We ran r2SCAN+rVV10 on P63/mmc PtSn(10-10) on P-6m2 InSe(0001) and found that its shortest nearest-neighbor distance across the interface is 3.04 Å and its interface dipole potential step ΔV is 0.10 eV.
We ran r2SCAN+rVV10 with HSE06 band edges on monolayer SnSe on NiAl(110) (remark: this method failed a lab check: a barrier's change between two contacts, against spectra) and found that its n-type SBH is 0.804 eV and its p-type SBH is 0.741 eV.
We ran r2SCAN on VIr3 on GaAs(001) and found that its interface energy is 1.13 J/m2.
When Pnma NiGe(101) on P63/mcm Sc5Ge3(0001) is calculated with r2SCAN+rVV10, the interfacial work of separation is 3.15 J/m2, the shortest nearest-neighbor distance across the interface is 2.41 Å and the work function difference (film minus the substrate) is 2.56 eV.